| crystal | case | functional | remark | isotropic part of the zinc-67 hyperfine coupling [MHz] | axial component (A∥ − A_iso)/2 of the ⁶⁷Zn hyperfine tensor [MHz] |
|---|---|---|---|---|---|
| wurtzite ZnO | Cu-Li pair (Cu_{Zn}–Li_{i}), charge +1, spin 1/2, about C1 symmetry, nucleus: Zn with 4 O at 1.90 to 2.03 Å and 1 Li at 2.42 Å, 3.49 Å from the atom with the most spin | HSE06 | the isotropic part lacks core polarization | -2.10 | -0.15 |